Relaxed structures from a DFT study of a regular O atom near the interface of amorphous SiO2 on rutile SnO2(101)

They can include metastable forms and reference structures, such as a clean host or a free molecule. Learned potentials proposed many of the starting structures, and made any amorphous part.

A reaction's end (HO180Si40Sn50, charge +1), relaxed in r2SCAN:
271
Lattice="12.4198 0 0 1.6496 10.9909 0 0 0 26.076" pbc="T T T"
O 2.341 5.256 0.015
O 5.021 1.393 0.223
O 7.298 2.32 0.229
O 8.554 7.929 0.309
O 6.002 6.495 0.415
O 2.201 0.208 0.556
Sn 0.32 1.339 0.734
O 10.802 8.805 0.705
O 13.894 10.332 0.812
Sn 1.186 6.44 1.06
Sn 6.749 0.497 1.237
Sn 10.161 6.896 1.227
Sn 6.651 8.201 1.162
Sn 3.249 9.402 1.242
Sn 3.265 1.75 1.295
Sn 8.517 3.722 1.279
Sn 5.071 5.041 1.265
Sn 11.975 10.385 1.309
O 10.909 1.28 1.848
O 11.884 6.345 2.045
O 3.846 3.526 2.055
O 6.681 4.14 2.107
O 8.988 5.529 2.084
O 2.038 7.904 2.054
O 4.852 8.585 2.113
O 7.304 9.999 2.082
O 10.144 10.89 2.143
O 1.334 2.026 2.301
O 1.592 5.21 2.918
O 6.211 1.4 3.008
O 8.683 2.751 3.005
O 11.405 3.68 3.039
O 4.394 5.854 3.02
O 9.702 7.927 3.036
O 3.5 0.766 3.089
O 6.921 7.334 3.075
O 12.203 9.466 3.097
O 2.735 10.153 3.183
Sn 10.515 2.099 3.784
Sn 3.226 4.356 3.844
Sn 12.186 5.304 3.841
Sn 6.84 3.168 3.903
Sn 8.582 6.483 3.932
Sn 5.063 7.612 3.903
Sn 1.519 8.692 3.919
Sn 10.326 9.745 3.891
Sn 6.787 10.853 3.904
Sn 1.632 0.974 3.987
O 9.341 0.561 4.689
O 12.129 1.209 4.723
O 4.962 3.48 4.701
O 7.456 4.96 4.736
O 10.305 5.707 4.735
O 12.779 7.157 4.69
O 3.186 7.83 4.731
O 8.475 10.026 4.733
O 2.186 2.817 4.764
O 5.634 9.389 4.772
O 4.635 0.727 5.729
O 7.08 2.247 5.711
O 9.928 2.908 5.66
O 12.42 4.474 5.73
O 2.806 5.153 5.713
O 5.277 6.665 5.726
O 10.573 8.831 5.726
O 1.823 0.093 5.813
O 8.088 7.315 5.755
O 13.427 9.493 5.757
Sn 8.806 1.405 6.484
Sn 5.194 2.544 6.53
Sn 10.53 4.69 6.49
Sn 12.265 7.965 6.511
Sn 12.342 0.316 6.567
Sn 1.673 3.655 6.57
Sn 6.939 5.806 6.554
Sn 3.406 6.936 6.554
Sn 8.709 9.091 6.568
Sn 5.157 10.223 6.606
O 8.653 4.971 7.333
O 10.474 0.575 7.388
O 0.54 2.115 7.401
O 3.35 2.822 7.43
O 5.8 4.323 7.409
O 11.146 6.476 7.396
O 1.531 7.179 7.397
O 3.989 8.72 7.42
O 6.852 9.387 7.423
O 9.322 10.887 7.359
O 5.445 1.57 8.331
O 8.287 2.217 8.344
O 10.756 3.741 8.318
O 2.973 0.074 8.415
O 1.156 4.478 8.397
O 3.628 6.006 8.381
O 6.476 6.67 8.377
O 8.965 8.183 8.414
O 11.794 8.823 8.379
O 1.815 10.415 8.432
Sn 8.885 4.016 9.1
Sn 7.122 0.711 9.162
Sn 3.615 1.877 9.233
Sn 12.451 2.94 9.196
Sn 5.3 5.214 9.231
Sn 1.778 6.284 9.224
Sn 10.665 7.333 9.185
Sn 7.069 8.442 9.24
Sn 12.342 10.627 9.197
Sn 3.498 9.552 9.264
O 7.051 4.424 10.002
O 9.562 5.786 9.972
O 11.296 1.412 10.083
O 1.732 2.179 10.143
O 2.317 8.085 10.119
O 5.191 8.704 10.063
O 7.744 10.188 10.088
O 10.488 10.898 10.069
O 4.314 3.631 10.157
O 12.346 6.564 10.162
O 3.799 0.793 10.931
O 6.494 1.623 10.889
O 11.845 3.796 10.936
O 9.057 3.174 10.961
O 2.062 5.23 10.951
O 4.79 6.087 11.023
O 7.347 7.45 11.033
O 10.115 8.12 11.104
O 12.551 9.685 11.05
O 2.939 10.412 11.132
Sn 7.117 3.331 11.689
Sn 9 6.553 11.719
Sn 10.651 2.32 11.784
Sn 5.442 0.034 11.9
Sn 2.03 1.151 11.891
Sn 3.73 4.535 11.949
Sn 12.661 5.457 11.859
Sn 10.701 9.912 11.873
Sn 5.447 7.859 11.96
Sn 1.77 8.953 11.965
O 10.703 5.727 12.713
O 6.223 9.488 12.688
O 9.045 10.811 12.704
O 9.64 0.848 12.813
O 12.509 1.627 12.794
O 3.22 2.773 12.815
O 5.672 4.235 12.831
O 7.938 5.271 12.791
O 3.493 8.087 12.758
O 1.219 7.074 12.923
O 1.002 4.116 13.138
O 7.782 2.579 13.346
H 12.337 0.838 13.363
O 5.247 1.217 13.501
O 10.882 3.4 13.52
Si 8.124 1.05 13.573
O 3.346 5.512 13.622
O 5.91 6.842 13.605
O 2.599 0.596 13.709
Si 6.521 5.394 13.699
Si 2.733 6.965 13.72
O 11.063 9.223 13.676
O 13.63 9.772 13.753
Si 3.791 1.679 13.992
Si 12.433 3.265 14.039
Si 10.483 5.127 14.311
Si 12.306 9.49 14.679
O 10.255 6.642 14.915
O 7.921 0.796 15.125
O 9.326 4.325 15.073
O 12.003 4.73 15.09
O 0.339 2.262 15.219
O 6.806 4.968 15.217
O 2.767 7.518 15.226
O 3.859 2.177 15.527
O 12.226 8.204 15.709
O 12.121 10.724 15.726
Si 8.096 4.496 16.095
Si 10.951 7.338 16.195
Si 7.536 1.448 16.569
O 7.833 3.034 16.706
Si 12.58 5.098 16.667
O 1.574 5.795 16.686
Si 2.76 6.896 16.722
Si 12.436 2.197 16.811
O 5.969 1.207 16.902
Si 4.606 2.098 16.977
O 4.056 5.999 17.04
O 9.802 7.988 17.112
Si 10.15 0.357 17.19
O 10.925 1.792 17.156
O 8.483 5.607 17.191
O 11.491 6.137 17.176
O 1.082 1.135 17.3
O 5.076 3.596 17.365
O 12.648 3.69 17.413
O 8.586 0.647 17.509
O 2.595 8.098 17.806
Si 8.873 6.966 17.993
O 3.574 1.49 18.078
Si 4.726 4.981 18.1
O 7.559 7.82 18.317
O 12.384 10.461 18.406
Si 2.099 0.983 18.538
O 5.058 8.242 18.495
O 5.994 5.758 18.746
Si 3.61 8.804 18.891
O 3.714 10.404 18.864
Si 6.234 7.337 19.081
O 3.76 4.589 19.331
O 9.58 6.559 19.373
O 1.485 1.9 19.734
Si 12.444 10.517 20.023
O 3.24 8.397 20.399
O 12.106 0.32 20.539
O 9.502 0.313 20.605
O 12.502 9.006 20.552
O 6.358 7.567 20.67
Si 0.38 1.722 20.929
Si 3.861 4.553 20.94
Si 9.783 6.306 20.946
O 11.683 2.891 21.195
O 9.811 4.728 21.221
O 1.377 6.858 21.345
O 2.519 3.801 21.407
O 11.198 6.888 21.403
O 7.964 9.547 21.407
O 3.906 6.065 21.476
O 5.783 1.213 21.624
O 5.131 3.745 21.583
Si 2.915 7.327 21.563
Si 12.496 7.779 21.591
O 8.622 6.999 21.824
Si 7.408 8.055 21.794
Si 9.315 0.836 22.13
Si 10.458 3.54 22.078
O 9.273 2.442 22.228
O 1.221 1.707 22.324
Si 8.077 10.88 22.321
Si 5.191 2.423 22.529
O 7.97 0.183 22.715
Si 2.283 2.867 22.695
O 10.656 0.394 22.927
O 3.045 7.962 23.019
O 3.688 2.179 23.114
O 12.54 8.34 23.106
O 6.687 8.142 23.242
O 10.87 4.093 23.567
O 4.678 9.854 23.688
O 7.193 10.642 23.65
O 1.747 3.919 23.801
O 6.129 2.473 23.872
O 2.12 10.277 23.878
Si 3.273 9.149 24.077
Si 6.186 9.451 24.098
Si 11.543 0.07 24.22
O 10.305 8.447 24.384
Si 11.954 8.425 24.591
O 11.805 1.413 25.078
O 12.19 10.037 25.086
Si 10.822 4.429 25.16
Si 1.521 4.037 25.373
Si 5.867 2.59 25.456
O 10.334 5.906 25.575
O 12.732 7.425 25.584
O 3.262 8.501 25.557
O 5.104 3.964 25.686
O 12.367 4.269 25.746
Si 9.541 9.043 25.677
O 6.258 9.306 25.677
O 9.055 10.546 25.686
O 1.931 2.604 26.002
O 9.829 3.404 25.961

A reaction's end (HO180Si40Sn50, charge +1), relaxed in r2SCAN:
271
Lattice="12.4198 0 0 1.6496 10.9909 0 0 0 26.076" pbc="T T T"
O 2.337 5.255 0.028
O 5.016 1.392 0.227
O 7.292 2.319 0.232
O 8.548 7.928 0.311
O 5.994 6.495 0.416
O 2.199 0.206 0.558
Sn 0.317 1.335 0.731
O 10.797 8.802 0.704
O 13.893 10.328 0.813
Sn 1.178 6.449 1.054
Sn 6.745 0.494 1.236
Sn 10.156 6.896 1.229
Sn 6.646 8.2 1.161
Sn 3.249 9.402 1.248
Sn 3.261 1.749 1.297
Sn 8.513 3.719 1.279
Sn 5.065 5.041 1.268
Sn 11.973 10.381 1.302
O 10.906 1.276 1.844
O 11.882 6.348 2.047
O 3.843 3.523 2.059
O 6.676 4.14 2.108
O 8.986 5.525 2.086
O 2.037 7.901 2.058
O 4.851 8.583 2.119
O 7.302 9.995 2.084
O 10.143 10.887 2.139
O 1.329 2.021 2.303
O 1.589 5.207 2.923
O 6.206 1.396 3.008
O 8.679 2.746 3.003
O 11.4 3.676 3.037
O 4.391 5.851 3.025
O 9.699 7.924 3.036
O 3.495 0.762 3.092
O 6.919 7.329 3.075
O 12.204 9.461 3.093
O 2.734 10.147 3.188
Sn 10.513 2.093 3.78
Sn 3.22 4.354 3.845
Sn 12.184 5.299 3.838
Sn 6.835 3.163 3.901
Sn 8.578 6.477 3.93
Sn 5.062 7.606 3.906
Sn 1.518 8.685 3.92
Sn 10.327 9.742 3.884
Sn 6.784 10.848 3.903
Sn 1.628 0.97 3.988
O 9.337 0.557 4.685
O 12.126 1.201 4.725
O 4.956 3.476 4.702
O 7.455 4.952 4.737
O 10.304 5.707 4.735
O 12.784 7.148 4.697
O 3.187 7.826 4.738
O 8.476 10.022 4.726
O 2.185 2.811 4.766
O 5.633 9.382 4.775
O 4.631 0.719 5.73
O 7.07 2.242 5.71
O 9.918 2.905 5.651
O 12.416 4.466 5.726
O 2.803 5.148 5.72
O 5.278 6.659 5.732
O 10.58 8.825 5.72
O 1.825 0.085 5.815
O 8.088 7.307 5.755
O 13.43 9.483 5.76
Sn 8.798 1.404 6.476
Sn 5.183 2.536 6.528
Sn 10.526 4.683 6.484
Sn 12.27 7.958 6.514
Sn 12.347 0.304 6.569
Sn 1.667 3.647 6.569
Sn 6.942 5.795 6.555
Sn 3.407 6.927 6.559
Sn 8.718 9.087 6.554
Sn 5.155 10.213 6.609
O 8.654 4.967 7.341
O 10.472 0.569 7.371
O 0.538 2.104 7.396
O 3.343 2.816 7.435
O 5.794 4.313 7.407
O 11.155 6.465 7.399
O 1.539 7.186 7.422
O 3.992 8.706 7.432
O 6.859 9.379 7.409
O 9.316 10.884 7.353
O 5.43 1.563 8.332
O 8.281 2.212 8.339
O 10.754 3.722 8.299
O 2.977 0.05 8.425
O 1.15 4.476 8.392
O 3.633 5.999 8.392
O 6.481 6.653 8.383
O 8.98 8.175 8.4
O 11.793 8.819 8.376
O 1.812 10.393 8.443
Sn 8.899 4.002 9.107
Sn 7.107 0.711 9.155
Sn 3.599 1.866 9.239
Sn 12.447 2.93 9.19
Sn 5.301 5.191 9.229
Sn 1.785 6.265 9.237
Sn 10.676 7.323 9.186
Sn 7.095 8.431 9.209
Sn 12.321 10.636 9.176
Sn 3.504 9.531 9.277
O 7.054 4.41 9.997
O 9.588 5.768 9.98
O 5.219 8.671 10.049
O 10.463 10.891 10.048
O 11.281 1.407 10.065
O 1.725 2.158 10.116
O 7.728 10.178 10.088
O 4.314 3.623 10.173
O 12.369 6.584 10.182
O 2.364 8.05 10.192
O 3.762 0.79 10.946
O 6.476 1.613 10.885
O 11.81 3.823 10.894
O 2.068 5.191 10.95
O 9.067 3.147 10.963
O 4.775 6.086 11.03
O 7.426 7.432 11.012
O 12.511 9.699 11.025
O 10.125 8.111 11.093
O 2.941 10.362 11.158
Sn 7.128 3.315 11.682
Sn 10.678 2.296 11.799
Sn 9.074 6.518 11.751
Sn 5.41 0.023 11.892
Sn 1.965 1.137 11.899
Sn 12.655 5.419 11.854
Sn 5.588 7.78 11.892
Sn 10.662 9.921 11.857
Sn 3.718 4.507 11.97
Sn 1.683 8.973 11.951
O 12.576 1.756 12.656
O 10.75 5.736 12.745
O 6.147 9.472 12.67
O 9.009 10.795 12.706
O 9.605 0.836 12.796
O 5.67 4.229 12.819
O 7.943 5.238 12.753
O 3.186 2.758 12.851
O 1.323 7.077 12.861
O 3.569 8.24 13.007
O 1.032 4.204 13.199
O 7.752 2.566 13.354
O 5.233 1.195 13.494
O 10.967 3.398 13.528
Si 8.1 1.037 13.575
O 3.425 5.582 13.611
O 5.965 6.835 13.591
H 3.892 8.956 13.597
O 11.058 9.192 13.631
O 2.613 0.531 13.691
Si 6.548 5.367 13.69
Si 12.553 3.011 13.784
Si 2.685 6.949 13.82
O 13.642 9.62 13.792
Si 3.775 1.641 13.995
Si 10.56 5.116 14.371
Si 12.276 9.43 14.673
O 10.132 6.638 14.92
O 7.896 0.776 15.124
O 9.372 4.28 15.078
O 12.024 4.941 15.141
O 0.445 2.356 15.185
O 6.841 4.95 15.201
O 2.684 7.485 15.316
O 3.853 2.137 15.525
O 12.161 8.146 15.691
O 12.089 10.664 15.707
Si 8.134 4.479 16.084
Si 10.861 7.322 16.195
Si 7.536 1.442 16.571
Si 12.433 2.254 16.742
O 7.834 3.025 16.699
Si 12.496 5.155 16.709
Si 2.692 6.904 16.845
O 5.968 1.212 16.919
O 1.498 5.841 16.895
O 10.921 1.789 17.015
Si 4.604 2.104 16.975
Si 10.159 0.36 17.148
O 4.013 6.021 17.091
O 9.724 8.018 17.099
O 8.47 5.595 17.192
O 1.067 1.2 17.296
O 5.063 3.619 17.317
O 11.393 6.181 17.251
O 12.555 3.72 17.416
O 8.598 0.645 17.498
O 2.57 8.149 17.876
Si 8.822 6.975 17.981
O 3.568 1.524 18.084
Si 4.707 4.971 18.106
O 7.492 7.814 18.273
O 12.411 10.511 18.391
Si 2.081 1.038 18.53
O 5.025 8.256 18.56
O 5.96 5.754 18.769
Si 3.596 8.863 18.945
O 3.705 10.457 18.859
Si 6.208 7.332 19.099
O 3.758 4.522 19.33
O 9.489 6.592 19.389
O 1.482 1.947 19.739
Si 12.447 10.553 20.008
O 12.103 0.356 20.538
O 3.231 8.497 20.466
O 12.506 9.042 20.539
O 9.499 0.337 20.596
O 6.392 7.546 20.683
Si 0.375 1.758 20.927
Si 3.856 4.565 20.936
Si 9.768 6.328 20.945
O 11.678 2.924 21.197
O 9.794 4.751 21.231
O 1.382 6.887 21.322
O 11.209 6.897 21.335
O 2.51 3.841 21.433
O 3.909 6.103 21.4
O 7.95 9.564 21.41
O 5.767 1.232 21.627
O 5.122 3.772 21.607
Si 2.913 7.355 21.565
Si 12.492 7.799 21.559
Si 7.421 8.066 21.809
O 8.654 7.035 21.874
Si 9.31 0.849 22.124
Si 10.449 3.562 22.079
O 9.273 2.455 22.232
O 1.211 1.731 22.326
Si 8.065 10.898 22.321
Si 5.18 2.44 22.537
O 7.96 0.201 22.706
Si 2.274 2.887 22.704
O 10.646 0.395 22.924
O 3.677 2.195 23.123
O 3.046 7.922 23.051
O 12.519 8.335 23.087
O 6.688 8.153 23.252
O 10.866 4.106 23.571
O 4.666 9.846 23.692
O 7.18 10.658 23.652
O 1.734 3.931 23.815
O 6.123 2.479 23.877
O 2.109 10.257 23.869
Si 3.267 9.134 24.084
Si 6.18 9.461 24.102
Si 11.539 0.064 24.211
O 10.297 8.445 24.383
Si 11.947 8.423 24.576
O 11.807 1.404 25.072
O 12.186 10.032 25.08
Si 10.817 4.432 25.163
Si 1.512 4.038 25.385
Si 5.86 2.59 25.46
O 10.329 5.908 25.579
O 12.728 7.425 25.571
O 3.257 8.496 25.569
O 5.095 3.963 25.692
Si 9.537 9.04 25.676
O 6.253 9.316 25.683
O 9.05 10.544 25.684
O 12.358 4.269 25.759
O 1.926 2.603 26.007
O 9.822 3.404 25.96

A reaction's end (HO180Si40Sn50, charge +1), relaxed in r2SCAN:
271
Lattice="12.4198 0 0 1.6496 10.9909 0 0 0 26.076" pbc="T T T"
O 2.355 5.253 0.03
O 5.028 1.391 0.219
O 7.303 2.32 0.226
O 8.554 7.926 0.312
O 6.006 6.492 0.415
O 2.204 0.201 0.555
Sn 0.325 1.331 0.734
O 10.804 8.799 0.708
O 13.899 10.325 0.813
Sn 1.184 6.435 1.06
Sn 6.756 0.495 1.234
Sn 10.162 6.896 1.237
Sn 6.654 8.199 1.163
Sn 3.254 9.393 1.239
Sn 3.272 1.742 1.291
Sn 8.52 3.72 1.284
Sn 5.074 5.038 1.264
Sn 11.98 10.378 1.309
O 10.915 1.272 1.85
O 3.853 3.516 2.054
O 6.684 4.136 2.109
O 8.992 5.525 2.092
O 11.887 6.346 2.052
O 2.042 7.897 2.053
O 4.856 8.577 2.113
O 7.316 9.993 2.083
O 10.15 10.885 2.143
O 1.341 2.019 2.299
O 1.595 5.202 2.919
O 6.218 1.396 3.006
O 8.687 2.745 3.007
O 11.407 3.675 3.04
O 4.398 5.846 3.019
O 9.705 7.923 3.043
O 3.507 0.756 3.085
O 6.927 7.327 3.075
O 12.209 9.458 3.098
O 2.741 10.141 3.182
Sn 10.52 2.093 3.783
Sn 3.23 4.345 3.839
Sn 12.191 5.297 3.842
Sn 6.845 3.162 3.905
Sn 8.585 6.477 3.938
Sn 5.069 7.602 3.901
Sn 1.525 8.68 3.918
Sn 10.333 9.741 3.894
Sn 6.798 10.848 3.9
Sn 1.639 0.961 3.982
O 9.347 0.555 4.691
O 12.135 1.197 4.716
O 4.967 3.471 4.702
O 7.463 4.952 4.742
O 10.31 5.705 4.74
O 12.783 7.148 4.692
O 3.193 7.819 4.729
O 8.484 10.02 4.736
O 2.193 2.803 4.757
O 5.646 9.38 4.765
O 4.648 0.719 5.726
O 7.086 2.24 5.714
O 9.932 2.901 5.659
O 12.424 4.466 5.729
O 2.81 5.138 5.708
O 5.286 6.654 5.724
O 10.584 8.826 5.732
O 1.833 0.082 5.808
O 8.095 7.307 5.762
O 13.436 9.48 5.758
Sn 8.812 1.399 6.486
Sn 5.199 2.537 6.533
Sn 10.533 4.684 6.49
Sn 3.415 6.917 6.549
Sn 12.274 7.955 6.515
Sn 12.35 0.305 6.559
Sn 1.677 3.635 6.559
Sn 6.947 5.796 6.561
Sn 8.719 9.084 6.571
Sn 5.174 10.212 6.593
O 8.659 4.965 7.345
O 10.481 0.558 7.382
O 0.538 2.103 7.388
O 3.354 2.81 7.428
O 5.805 4.314 7.412
O 11.156 6.468 7.406
O 1.539 7.16 7.39
O 4.006 8.706 7.404
O 6.864 9.374 7.424
O 9.329 10.88 7.365
O 5.451 1.567 8.339
O 10.758 3.728 8.307
O 2.996 0.063 8.4
O 8.298 2.206 8.351
O 1.154 4.459 8.383
O 3.634 5.981 8.373
O 6.483 6.658 8.385
O 8.982 8.176 8.42
O 11.815 8.813 8.396
O 1.829 10.403 8.428
Sn 8.899 4.005 9.113
Sn 7.127 0.707 9.166
Sn 3.616 1.869 9.237
Sn 12.45 2.926 9.188
Sn 5.305 5.2 9.238
Sn 1.778 6.24 9.206
Sn 10.676 7.324 9.198
Sn 7.088 8.428 9.243
Sn 3.53 9.545 9.232
Sn 12.357 10.623 9.193
O 7.055 4.402 10
O 9.575 5.78 9.991
O 11.289 1.405 10.066
O 1.731 2.157 10.105
O 2.354 8.047 10.056
O 5.206 8.69 10.057
O 7.75 10.181 10.09
O 10.503 10.875 10.066
O 4.31 3.622 10.165
O 12.367 6.585 10.178
O 3.774 0.782 10.938
O 6.506 1.606 10.903
O 11.815 3.828 10.892
O 9.065 3.148 10.969
O 2.059 5.231 10.959
O 4.786 6.078 11.027
O 7.372 7.441 11.041
O 10.133 8.118 11.125
O 12.584 9.698 11.095
O 2.945 10.366 11.112
Sn 7.128 3.326 11.697
Sn 9.023 6.539 11.748
Sn 10.679 2.303 11.792
Sn 1.803 8.857 11.848
Sn 5.43 0.024 11.896
Sn 1.972 1.135 11.88
Sn 12.642 5.436 11.867
Sn 10.703 9.919 11.874
Sn 3.716 4.517 11.961
Sn 5.467 7.842 11.952
O 12.567 1.732 12.656
O 6.222 9.474 12.688
O 9.044 10.774 12.732
O 9.623 0.834 12.809
O 3.185 2.754 12.822
O 5.656 4.217 12.83
O 7.914 5.245 12.759
O 10.717 5.744 12.752
O 3.498 8.108 12.774
O 1.229 7.118 12.907
O 1.009 4.186 13.189
O 7.753 2.56 13.364
O 5.22 1.194 13.499
O 10.947 3.388 13.526
Si 8.116 1.036 13.582
O 3.353 5.528 13.623
O 5.907 6.832 13.602
O 11.195 9.202 13.644
O 2.568 0.562 13.702
Si 6.513 5.379 13.689
Si 2.734 6.973 13.732
Si 12.53 2.998 13.778
O 13.703 9.69 13.936
Si 3.76 1.65 13.984
Si 10.56 5.149 14.373
H 2.017 10.146 14.38
Si 12.245 9.474 14.808
O 10.192 6.678 14.95
O 7.922 0.774 15.138
O 9.353 4.333 15.06
O 12.016 4.922 15.141
O 0.39 2.316 15.18
O 6.817 4.965 15.201
O 2.739 7.533 15.236
O 3.837 2.153 15.515
O 12.163 8.212 15.817
O 12.119 10.753 15.766
Si 8.116 4.503 16.07
Si 10.879 7.317 16.265
Si 7.529 1.464 16.567
O 7.835 3.044 16.681
Si 12.543 5.164 16.684
Si 12.447 2.271 16.755
O 1.528 5.89 16.798
Si 2.734 6.942 16.756
O 5.961 1.232 16.903
Si 4.592 2.12 16.962
O 10.928 1.859 17.099
O 4.034 6.043 17.061
Si 10.156 0.437 17.222
O 8.456 5.61 17.188
O 9.739 8.006 17.162
O 1.06 1.18 17.284
O 5.055 3.631 17.313
O 11.436 6.161 17.278
O 12.659 3.736 17.401
O 8.587 0.691 17.527
O 2.595 8.188 17.794
Si 8.814 6.962 18.016
O 3.557 1.539 18.074
Si 4.699 4.991 18.092
O 7.501 7.819 18.324
O 12.409 10.545 18.425
Si 2.076 1.039 18.525
O 5.031 8.264 18.554
O 5.951 5.762 18.775
Si 3.593 8.865 18.91
O 3.712 10.461 18.861
Si 6.198 7.337 19.118
O 3.74 4.546 19.312
O 9.489 6.541 19.407
O 1.459 1.944 19.729
Si 12.447 10.555 20.045
O 3.192 8.47 20.414
O 12.482 9.035 20.548
O 12.114 0.336 20.578
O 9.501 0.351 20.617
O 6.359 7.553 20.705
Si 0.375 1.751 20.938
Si 3.85 4.568 20.92
Si 9.757 6.315 20.97
O 11.668 2.906 21.21
O 9.792 4.742 21.267
O 1.365 6.879 21.328
O 2.509 3.836 21.42
O 3.897 6.101 21.399
O 11.188 6.903 21.366
O 7.94 9.561 21.419
Si 2.899 7.354 21.545
O 5.77 1.232 21.625
O 5.12 3.772 21.583
Si 12.481 7.795 21.574
Si 7.403 8.066 21.822
O 8.629 7.026 21.875
Si 9.303 0.851 22.148
Si 10.452 3.551 22.106
O 1.223 1.734 22.328
O 9.266 2.455 22.268
Si 8.058 10.897 22.327
Si 5.187 2.449 22.528
O 7.954 0.194 22.717
Si 2.282 2.895 22.703
O 10.639 0.391 22.941
O 3.049 7.948 23.018
O 3.687 2.207 23.12
O 12.528 8.338 23.098
O 6.685 8.157 23.27
O 10.887 4.096 23.59
O 4.667 9.858 23.695
O 7.175 10.666 23.659
O 1.742 3.939 23.813
O 6.132 2.488 23.868
O 2.11 10.265 23.87
Si 3.267 9.141 24.074
Si 6.176 9.469 24.113
Si 11.54 0.064 24.223
O 10.305 8.44 24.387
Si 11.954 8.418 24.588
O 11.809 1.406 25.08
O 12.191 10.028 25.091
Si 10.833 4.429 25.18
Si 1.53 4.038 25.386
Si 5.872 2.591 25.453
O 10.336 5.904 25.588
O 12.735 7.417 25.577
O 3.257 8.493 25.554
O 5.105 3.963 25.687
Si 9.544 9.037 25.679
O 6.249 9.323 25.693
O 9.058 10.541 25.683
O 12.377 4.275 25.772
O 1.939 2.598 25.999
O 9.842 3.399 25.977
